DFT results

Within hybrid DFT (HSE06), Cd5Te4S [R3m, rhombohedral] (remark: with a line 85% as strong at 142 cm⁻¹) is found to have a wavenumber of the most intense infrared band calculated with HSE06 of 166 cm-1.